With r2SCAN+rVV10, we obtain for ordered Mg₀.₅Hg₀.₅SiAs₂ (I4̄, tetragonal) a bulk elastic modulus of 69 GPa.
Calculations on Cs₃(O₂)₂ (P1̄, triclinic) with r2SCAN+rVV10 yield a bulk elastic modulus of 15 GPa.
Calculations on Rh₇In₃ (P2₁/m, monoclinic) with r²SCAN yield a bulk elastic modulus of 196 GPa.
With r2SCAN+rVV10, we obtain for MgCd₂Te₂S (Imm2, orthorhombic) a bulk elastic modulus of 46 GPa.
Calculations on TaFeSi (Pnma, orthorhombic) with LDA yield a bulk elastic modulus of 264 GPa.
Calculations on hexagonal GeSb4Te7 (P-3m1) with r²SCAN yield a bulk elastic modulus of 24 GPa.
Calculations on MgCuAs (Pnma, orthorhombic) with r²SCAN yield a bulk elastic modulus of 87 GPa.
Calculations on ordered ScIn₀.₇₅Al₀.₂₅ (Im3̄m, cubic) with r²SCAN yield a bulk elastic modulus of 74 GPa.